First-principles data

[LAK] VSiC2 [P3m1]: density of states within about 0.4 eV of the Fermi level = 0.293 states/eV per atom